Crystal & Case & Functional & Remark & Result \\
\hline
bare Ru(0001) & reaction [C4H9S]* + CoCp(CO)2 → [C4H9S]Co(C5H5)(CO)* + CO (CoCp(CO)2 = dicarbonyl(cyclopentadienyl)cobalt) at a full inhibitor layer of butanethiol (bound by BuSH → C4H9S* + ½ H2; 5.7 per nm²), less one molecule per cell,, 1.57 nm² cell, gas at 10 Pa & transition-state theory on r2SCAN+rVV10 & not checked against measurements; from a constrained structure, not a true saddle; the top may be a constrained point on the way into the layer; with estimated vibrations & log10 of the forward prefactor in s⁻¹ at 250 °C, with the adsorbed state as the initial state 12.1; common logarithm of the forward reaction rate coefficient (per second, from the adsorbed state) at 250 °C 1.5 \\
amorphous SiO$_2$ with 4.1×10¹⁴ OH/cm² & reaction O-[C3H9Si]* + HfCl4 → O-HfCl3* + [C3H9Si]Cl at a full inhibitor layer of (dimethylamino)trimethylsilane (bound by SiMe3(NMe2) + H* → SiC3H9* + C2H7N; 2.8 per nm²), 1.45 nm² cell, gas at 10 Pa & transition-state theory on r2SCAN+rVV10 & not checked against measurements; one patch of a glass that a learned potential made; the slab has a lower form; with estimated vibrations & log10 of the forward prefactor in s⁻¹ at 250 °C, with the adsorbed state as the initial state 11.6; common logarithm of the forward reaction rate coefficient (per second, from the adsorbed state) at 250 °C -1.5 \\
clean W(110) surface & reaction MoOCl4 → MoOCl3* + Cl* at a full inhibitor layer of ethanol (bound by EtOH → C2H5O* + ½ H2; 6.7 per nm²), 1.48 nm² cell, gas at 10 Pa & transition-state theory on r2SCAN+rVV10 & not checked against measurements; each molecule is taken to wait as the bound ion; from a constrained structure, not a true saddle; the adsorbed precursor is ionized, so this holds only at about one per cell; the top may be a constrained point on the way into the layer; with estimated vibrations & log10 of the forward prefactor in s⁻¹ at 400 °C, with the adsorbed state as the initial state 12.2; common logarithm of the forward reaction rate coefficient (per second, from the adsorbed state) at 400 °C -1.0 \\
amorphous HfO$_2$ with 6.7×10¹⁴ OH/cm² & reaction O-H* + Hf(NEtMe)4 → O-Hf(NEtMe)3* + HNEtMe (Hf(NEtMe)4 = tetrakis(ethylmethylamido)hafnium) at a full inhibitor layer of acetic acid (bound by AcOH + OH* → C2H3O2* + H2O; 6.7 per nm²), less one molecule per cell,, 1.19 nm² cell, gas at 10 Pa & transition-state theory on r2SCAN+rVV10 & not checked against measurements; a surface atom is drawn up, over an unknown barrier; crowded by its periodic images; from a constrained structure, not a true saddle; one patch of a glass that a learned potential made; the true top may be higher; with estimated vibrations & log10 of the forward prefactor in s⁻¹ at 250 °C, with the adsorbed state as the initial state 12.3; common logarithm of the forward reaction rate coefficient (per second, from the adsorbed state) at 250 °C 3.7 \\
clean Cu(111) surface & reaction [CH3S]* + Ru(EtCp)2 → EtCp* + [CH3S]Ru(EtCp)* (Ru(EtCp)2 = bis(ethylcyclopentadienyl)ruthenium) at a full inhibitor layer of methanethiol (bound by MeSH → CH3S* + ½ H2; 6.1 per nm²), 1.48 nm² cell, gas at 10 Pa & transition-state theory on r2SCAN+rVV10 & not checked against measurements; a lower path may exist; from a constrained structure, not a true saddle; with estimated vibrations & log10 of the forward prefactor in s⁻¹ at 250 °C, with the adsorbed state as the initial state 13.9; common logarithm of the forward reaction rate coefficient (per second, from the adsorbed state) at 250 °C -5.5 \\
amorphous Si3N4 with 4.3 NH2 and 4.3 NH per nm² & reaction N-H* + HfCl4 → N-HfCl3* + HCl at a full inhibitor layer of butyltrihydroxysilane (bound by Si(nBu)(OH)3 + NH2* → SiC4H11O3* + NH3; 3.4 per nm²), less one molecule per cell,, 1.16 nm² cell, gas at 10 Pa & transition-state theory on r2SCAN+rVV10 & not checked against measurements; an unconfirmed saddle; its edge-sharing tetrahedra may be unusually reactive; one patch of a glass that a learned potential made; the reference layer relaxed to a lower form; the slab has a lower form; with estimated vibrations & log10 of the forward prefactor in s⁻¹ at 250 °C, with the adsorbed state as the initial state 13.1; common logarithm of the forward reaction rate coefficient (per second, from the adsorbed state) at 250 °C -3.8 \\